Simulation summary

When La on Zr's site in HfZrO4 (Cmmm) (in the growth that favours it most, with chemical potentials relative to the elements of -8.08 eV for La and -9.04 eV for Zr) is calculated with r2SCAN with HSE06 band edges (remark: the host itself is unstable; the chemical potentials are unsure; not checked against measurements), the formation energy at the VBM for charge state +1 is 3.17 eV, the formation energy at the VBM for charge state -1 is 3.70 eV and the formation energy ΔE_f with the Fermi level at the center of the bandgap is 1.06 eV.